{"formula": "trigonal HgMnSeTe", "sg": "P3m1", "xc": "LDA", "N(E) within ~0.2 eV of E_F [states/eV per atom]": 0.261, "spin polarization near E_F [%]": -63.99, "largest atomic spin magnetic moment [Bohr magnetons]": 4.284}
{"formula": "Lu3Co2Zn", "sg": "P4/mmm", "xc": "GAM", "mean atomic volume [Å³/atom]": 20}
{"formula": "cubic Hf₄GaO₈", "sg": "F4̄3m", "xc": "PBEsol", "mean atomic volume [Å³/atom]": 15}
{"formula": "trigonal Mg₂Zn₄SeTe₅", "sg": "P3m1", "xc": "HSE06", "theoretical energy gap [eV]": 1.7}
{"formula": "MoVTe4", "sg": "P-3m1", "case": "+2% biaxial strain in the (0001) plane", "xc": "LDA", "N(E) within ~0.4 eV of E_F [states/eV per atom]": 0.417, "spin polarization near E_F [%]": -10.11, "largest atomic spin magnetic moment [Bohr magnetons]": 0.631}
{"formula": "orthorhombic RbAg₃Br₆", "sg": "Cmmm", "xc": "PET-MAD-S 1.6 (machine-learned potential)", "ΔE_f [eV/atom]": -0.8}
{"formula": "cubic LuGaO₃", "sg": "Pm3̄m", "xc": "MACE-MPA-0 (machine-learned potential)", "isotropic shear modulus μ (Hill approximation) [GPa]": 90.53, "modulus of elasticity (Hill average) [GPa]": 235.4, "stiffness matrix element C11 [GPa]": 335.2, "stiffness matrix element C12 [GPa]": 126.5, "stiffness matrix element C44 [GPa]": 82.31, "polycrystalline Poisson's ratio ν (Hill average)": 0.300}
{"formula": "monoclinic V₂W₅", "sg": "C2/m", "xc": "PBEsol", "ΔE_f [eV/atom]": -0.1}
{"formula": "monoclinic CuInSeS", "sg": "Cc", "xc": "r2SCAN", "a [angstrom]": 8.007, "b-axis lattice constant [angstrom]": 8.009, "cell length c [angstrom]": 6.958, "density ρ [g/cm3]": 5.265, "avg. NN distance r_NN [angstrom]": 2.380}
{"formula": "orthorhombic Hf₃Zr₂TiCu₆", "sg": "Cmm2", "case": "lattice parameters set to Hf₃Zr₂TiAg₆ values", "xc": "r2SCAN", "N(E) within ~0.4 eV of E_F [states/eV per atom]": 0.613}
{"formula": "tetragonal SnTe₃", "sg": "P4/nmm", "xc": "r2SCAN", "density ρ [g/cm3]": 6.462, "avg. NN distance r_NN [angstrom]": 3.096, "a [angstrom]": 4.429, "cell length c [angstrom]": 13.14, "mean distance d_avg of the 6 nearest atoms from the Sn site [angstrom]": 3.133}
{"formula": "rhombohedral Mg₃La₂O₆", "sg": "R3m", "xc": "PBEsol", "remark": "doubtful: the cell is unstable against strain in DFT", "isotropic shear modulus μ (Hill approximation) [GPa]": 21.91, "modulus of elasticity (Hill average) [GPa]": 61.40, "stiffness matrix element C11 [GPa]": 136.7, "stiffness matrix element C12 [GPa]": 90.08, "stiffness matrix element C13 [GPa]": 76.83, "stiffness matrix element C33 [GPa]": 173.1}